Calculated properties

formula; space group; method; remark; λ_ep; transport electron-phonon coupling constant λ_tr; ω_log [meV]
Ag₃Pt; No. 221; RPBE; not checked against measurements; 0.129; 0.121; 10.8